| Compound | Symmetry | Case | Theory | Remark | Surface energy [J m⁻²] | experimental value |
|---|---|---|---|---|---|---|
| CdO | Fm-3m | (110) surface, 8.3 Å film | r2SCAN+rVV10 | doubtful: it includes the strain energy of another functional's geometry | 1.72 | CdO (Fm-3m): mean surface energy = 0.5 J/m² (rough surface enthalpy from heat of dissolution of powder, heat of solution calorimetry) |
| MnP-type NiGe | - | (010) facet, 7.0 Å thick | DFT-PBE | - | 1.41 | - |
| Cd2MgS2Se | P3m1, trigonal | (11-20) facet, 6.3 Å thick | DFT-PBE | - | 0.40 | - |
| tetragonal WSi2 | I4/mmm, tetragonal | (001) facet, 11.7 Å thick | r2SCAN+SOC | doubtful: it includes the strain energy of another functional's geometry | 2.68 | - |
| RhCo intermetallic | P-6m2, hexagonal | (11-20) facet, 3.9 Å thick | DFT-PBEsol | - | 2.71 | - |
| CeMn2Ge2 | I4/mmm | (100) surface, 7.9 Å film | PET-OMat-S (machine-learned potential) | - | 1.53 | - |
| beta-Si3N4 | - | (0001) facet, 4.4 Å thick | DFT-PBEsol | - | 3.04 | Si3N4 (phase not stated): mean surface energy = 1.8 J/m² (clean powder) |
| Al2Cd intermetallic | I4/mmm, tetragonal | (100) facet, 6.1 Å thick | PET-OMAD-S (machine-learned potential) | - | 0.80 | - |
| W2Mo5 intermetallic | C2/m, monoclinic | (001) facet, 15.7 Å thick | EAM (force field) | - | 2.57 | - |
| rutile-type SiO2 | - | (100) facet, 6.3 Å thick | DFT-PBE | - | 0.98 | SiO2 (amorphous): mean surface energy = 0.26 J/m² (296 K, total surface energy (enthalpy), heat of solution) |
| GaAl3N4 (gallium aluminum nitride) | R-3m, rhombohedral | (11-20) facet, 5.8 Å thick | SevenNet-0 (machine-learned potential) | - | 2.66 | - |
| RuCo4 intermetallic | C2/m, monoclinic | (001) facet, 10.5 Å thick | vdW-DF-C09 | doubtful: it includes the strain energy of another functional's geometry | 3.54 | - |
| CdGePAs | R3m | (11-20) surface, 8.1 Å film | MACE-MPA-0 (machine-learned potential) | - | 0.11 | - |
| HInO2 | Pmn2_1, orthorhombic | (100) facet, 10.0 Å thick | MACE-MPA-0 (machine-learned potential) | - | 1.13 | - |
| 4H-Ag | P63/mmc | (0001) surface, 16.5 Å film | CHGNet 0.3.0 (machine-learned potential) | - | 0.48 | Ag (Fm-3m): mean surface energy = 1.1 J/m² (at the melting point) |
| GeSiO4 | C2221 | (110) surface, 10.1 Å film | MACE-MPA-0 (machine-learned potential) | - | 1.06 | - |
| Cu | Fm-3m, cubic | (111) facet, 22.6 Å thick | DFT-PBEsol | - | 1.60 | Cu (Fm-3m): mean surface energy = 1.67 J/m² (near melting point) |
| tetragonal Pt2Si | - | (101) facet, 16.4 Å thick | DFT-PBEsol | - | 1.53 | - |
| face-centered cubic La | - | (001) facet, 20.6 Å thick | DFT-PBEsol | - | 0.84 | - |
| PbI2 (lead iodide) | P4_2/mnm, tetragonal | (001) facet, 11.8 Å thick | DFT (LDA) | doubtful: it includes the strain energy of another functional's geometry | 0.26 | - |
| KF | Fm-3m | (001) surface, 21.2 Å film | DFT-PBEsol | - | 0.19 | - |
| Cu2Al3 intermetallic | Immm, orthorhombic | (001) facet, 20.8 Å thick | DFT-PBEsol | - | 1.00 | - |
| SnMg2SiN4 | I-4, tetragonal | (100) facet, 9.4 Å thick | PBE+D3 | doubtful: it includes the strain energy of another functional's geometry | 3.07 | - |
| rock-salt NbC | - | (001) facet, 6.7 Å thick | DFT-r2SCAN | - | 1.55 | NbC (Fm-3m): mean surface energy = 2.35 J/m² |
| RuNi3N (ruthenium nickel nitride) | C2/m, monoclinic | (010) facet, 8.9 Å thick | r2SCAN+rVV10 | doubtful: it includes the strain energy of another functional's geometry | 2.85 | - |
| CuPt-ordered Ga2PAs | R3m, rhombohedral | (11-20) facet, 8.0 Å thick | PBEsol+D3 | - | 0.92 | - |
| Ni3Sn-type CdMg3 | - | (0001) facet, 5.1 Å thick | MACE-MPA-0 (machine-learned potential) | - | 0.55 | - |
| Ti3N2 | R-3c | (0001) surface, 7.2 Å film | PET-OMat-S (machine-learned potential) | - | 2.64 | - |
| Zn5S4Te | I-4m2, tetragonal | (100) facet, 3.9 Å thick | DFT (LDA) | doubtful: it includes the strain energy of another functional's geometry | 0.47 | - |
| MnP-type NiSi | - | (100) facet, 10.3 Å thick | DFT-PBE | - | 2.08 | - |
| MgCdZn2S4 | P3m1 | (11-20) surface, 9.8 Å film | DFT-r2SCAN | doubtful: it includes the strain energy of another functional's geometry | 0.48 | - |
| CoNi2Si6 (cobalt nickel silicide) | Immm, orthorhombic | (100) facet, 7.6 Å thick | SevenNet-0 (machine-learned potential) | - | 0.96 | - |